Calculated properties

With r2SCAN+SOC + Boltzmann transport with a constant relaxation time, we obtain for D024 HfPd3 (space group P63/mmc) (r2SCAN structure) (remark: the same calculation in r2SCAN missed its lab check on Hall coefficients for a constant mean free path; a component's sign depends on the scattering that is assumed) a low-field Hall coefficient R0 for H ∥ a at T = 295 K of 7.09 ×10⁻¹⁰ m³/C, a low-field ordinary Hall coefficient RH at 295 K for B ∥ c of 30.9 ×10⁻¹⁰ m³/C and an ordinary Hall effect (OHE) coefficient averaged over orientations at 295 K (weak field, negative for electrons) of 15.0 ×10⁻¹⁰ m³/C. With LAK + Boltzmann transport with a constant mean free path, we obtain for TlTi2C MAX phase (r2SCAN lattice parameters and atomic positions) (remark: the same calculation in r2SCAN missed its lab check; so anisotropic that a polycrystal's value can lie far from the mean) a low-field Hall coefficient R0 for H ∥ a at T = 295 K of 2.59 ×10⁻¹⁰ m³/C, a low-field ordinary Hall coefficient RH at 295 K for B ∥ c of 4.64 ×10⁻¹⁰ m³/C and an ordinary Hall effect (OHE) coefficient averaged over orientations at 295 K (weak field, negative for electrons) of 3.27 ×10⁻¹⁰ m³/C. With HSE06 + Boltzmann transport with a constant mean free path, we obtain for intermetallic BaGa4 (space group I4/mmm, #139) (r2SCAN lattice parameters and atomic positions) (remark: the same calculation in r2SCAN missed its lab check; the mean Hall coefficient's sign depends on the scattering that is assumed) a low-field Hall coefficient R0 for H ∥ a at T = 295 K of 0.394 ×10⁻¹⁰ m³/C, a low-field ordinary Hall coefficient RH at 295 K for B ∥ c of -4.25 ×10⁻¹⁰ m³/C and an ordinary Hall effect (OHE) coefficient averaged over orientations at 295 K (weak field, negative for electrons) of -1.15 ×10⁻¹⁰ m³/C. Calculations on intermetallic CaZnSn (space group P6_3/mmc, #194) (r2SCAN lattice parameters and atomic positions) with LAK + Boltzmann transport with a constant relaxation time (remark: the same calculation in r2SCAN missed its lab check on Hall coefficients for a constant mean free path; the mean Hall coefficient's sign depends on the scattering that is assumed; so anisotropic that a polycrystal's value can lie far from the mean) yield a low-field Hall coefficient R0 for H ∥ a at T = 295 K of 79.1 ×10⁻¹⁰ m³/C, a low-field ordinary Hall coefficient RH at 295 K for B ∥ c of 121 ×10⁻¹⁰ m³/C and an ordinary Hall effect (OHE) coefficient averaged over orientations at 295 K (weak field, negative for electrons) of 93.1 ×10⁻¹⁰ m³/C. Calculations on intermetallic SrPdSn3 (space group I4mm, #107) (r2SCAN lattice parameters and atomic positions) with r2SCAN + Boltzmann transport with a constant relaxation time (remark: this method missed its lab check on Hall coefficients for a constant mean free path; a component's sign depends on the scattering that is assumed) yield a low-field Hall coefficient R0 for H ∥ a at T = 295 K of 3.35 ×10⁻¹⁰ m³/C, a low-field ordinary Hall coefficient RH at 295 K for B ∥ c of 5.42 ×10⁻¹⁰ m³/C and an ordinary Hall effect (OHE) coefficient averaged over orientations at 295 K (weak field, negative for electrons) of 4.04 ×10⁻¹⁰ m³/C. With HSE06 + Boltzmann transport with a constant relaxation time, we obtain for Pd2PbBi (space group Cm) (r2SCAN structure, axes c < a < b) (remark: the same calculation in r2SCAN missed its lab check on Hall coefficients for a constant mean free path; the mean Hall coefficient's sign depends on the scattering that is assumed) an ordinary Hall effect (OHE) coefficient averaged over orientations at 295 K (weak field, negative for electrons) of -0.757 ×10⁻¹⁰ m³/C. Calculations on intermetallic SrIrIn4 (space group Pmma, #51) (structure optimized with r2SCAN, axes chosen so that a > c > b) with LAK + Boltzmann transport with a constant relaxation time (remark: the same calculation in r2SCAN missed its lab check on Hall coefficients for a constant mean free path) yield a low-field Hall coefficient R0 for H ∥ a at T = 295 K of 10.1 ×10⁻¹⁰ m³/C, an ordinary low-field Hall coefficient RH for B ∥ b at 295 K (negative for electrons) of 11.1 ×10⁻¹⁰ m³/C, a low-field ordinary Hall coefficient RH at 295 K for B ∥ c of 6.70 ×10⁻¹⁰ m³/C and an ordinary Hall effect (OHE) coefficient averaged over orientations at 295 K (weak field, negative for electrons) of 9.27 ×10⁻¹⁰ m³/C. With r2SCAN+SOC + Boltzmann transport with a constant mean free path, we obtain for Lu3BC3 (space group Cmcm, #63) (relaxed using the r2SCAN functional, a the shortest axis and c the longest) (remark: the same calculation in r2SCAN missed its lab check) a low-field Hall coefficient R0 for H ∥ a at T = 295 K of -23.1 ×10⁻¹⁰ m³/C, an ordinary low-field Hall coefficient RH for B ∥ b at 295 K (negative for electrons) of -19.7 ×10⁻¹⁰ m³/C, a low-field ordinary Hall coefficient RH at 295 K for B ∥ c of 29.9 ×10⁻¹⁰ m³/C and an ordinary Hall effect (OHE) coefficient averaged over orientations at 295 K (weak field, negative for electrons) of -4.30 ×10⁻¹⁰ m³/C.